Calculated properties

Li<sub>8</sub>Mn<sub>2</sub>Pa<sub>2</sub>O<sub>11</sub> (P1, no. 1) was studied in r2SCAN+U, where its formation energy from the elements equals -2.64 eV atom⁻¹.

Ca<sub>2</sub>CrRhO<sub>6</sub> (P2<sub>1</sub>/c, no. 14) was studied in r2SCAN+U, where its formation energy from the elements equals -2.31 eV atom⁻¹.

Within r²SCAN, La<sub>3</sub>Fe (Cmcm, no. 63) is found to have a formation energy from the elements of 0.16 eV atom⁻¹.

La2Pt4Ga3Al (P-4m2) was studied in r²SCAN, where its formation energy from the elements equals -1.10 eV atom⁻¹.

Ag<sub>3</sub>InSn<sub>2</sub> (Cmcm, no. 63) was studied in r²SCAN, where its formation energy from the elements equals 0.06 eV atom⁻¹.

BaPd<sub>4</sub>Ge (C2/m, no. 12) was studied in r²SCAN, where its formation energy from the elements equals -0.51 eV atom⁻¹.

Within r2SCAN+U, RbCaPuCl<sub>6</sub> (P-31c, no. 163) is found to have a formation energy from the elements of -2.51 eV atom⁻¹.

Within r²SCAN, BaSrSn (Pnma, no. 62) is found to have a formation energy from the elements of -0.72 eV atom⁻¹.

Within r²SCAN, Ni<sub>2</sub>PtAl (I-4m2, no. 119) is found to have a formation energy from the elements of -0.55 eV atom⁻¹.

Within r2SCAN+rVV10, CsNa<sub>2</sub>Cu<sub>2</sub>Cl<sub>6</sub> (P-1, no. 2) is found to have a formation energy from the elements of -1.48 eV atom⁻¹.

Ba<sub>2</sub>Mg<sub>6</sub>In (C2/m, no. 12) was studied in r²SCAN, where its formation energy from the elements equals -0.13 eV atom⁻¹.

CePu<sub>2</sub>PN<sub>5</sub> (I4/mcm, no. 140) was studied in r²SCAN, where its formation energy from the elements equals -1.46 eV atom⁻¹.

Within r²SCAN, La<sub>6</sub>ScIn<sub>2</sub> (C2/m, no. 12) is found to have a formation energy from the elements of -0.28 eV atom⁻¹.

KZn4As2P (P4/mmm) was studied in r²SCAN, where its formation energy from the elements equals -0.40 eV atom⁻¹.

BaB<sub>2</sub>C<sub>2</sub> (P4/mbm, no. 127) was studied in r²SCAN, where its formation energy from the elements equals -0.30 eV atom⁻¹.

Ba2Fe2P2N (C2/m) was studied in r²SCAN, where its formation energy from the elements equals -0.91 eV atom⁻¹.